Simulation summary

| Compound | Case | Functional | Remark | Core-level Sb 3d5/2 binding-energy shift (relative to Sb bonded to 3 O in gaseous Sb(OEt)3) [eV] |
|---|---|---|---|---|
| SiO2(101) (α-cristobalite, single SiOH: 4.9 nm⁻²) | Sb atom (in a molecule with no bond to the surface; bonded to 3 O) of intact adsorbed Sb(OEt)3, adsorption density 0.61 nm⁻² | HSE06 ΔSCF on r²SCAN+rVV10 geometries | not checked against measurements; less sure, as electrons probably drifted into a level that the hole pulls down | 0.04 |